Calculated properties

Within the study of adsorption in HSE06 (starting from r2SCAN's structures), the Mg$_{2}$BeZn$_{3}$P$_{4}$ (0001) surface in P$\bar{3}$m1, #164 is found to have an adsorption energy E$_{ads}$ of NH$_{3}$ calculated with the HSE06 hybrid functional of -0.96 eV.
Within the study of adsorption in HSE06 (starting from r2SCAN's structures), the In$_{3}$GaO$_{6}$ (111) surface in Ia$\bar{3}$, #206 (slab: large) is found to have an adsorption energy E$_{ads}$ of NH$_{3}$ calculated with the HSE06 hybrid functional of -0.82 eV.